With a fit to the RPA's screening (on r2SCAN's bands), we obtain for NaLi2AlF6 in P42/n a screening parameter of 1.48 Å⁻¹.